First-principles data

| Compound | System | Method | Remark | ¹⁷O quadrupolar coupling constant C_Q [MHz] |
|---|---|---|---|---|
| glassy InGaZnO4 | O atom (bonded to 1 Ga and 3 Zn; 2.66 Å from the defect) at an O vacancy (charge 0; the missing O was bonded to 2 In and 1 Zn; nearest metals Zn at 1.7 Å, In at 1.8 Å, In at 2.2 Å, Zn at 2.7 Å and Zn at 3.1 Å) | LAK on r2SCAN geometries | such values missed their lab check; a learned potential made the glass | 1.73 |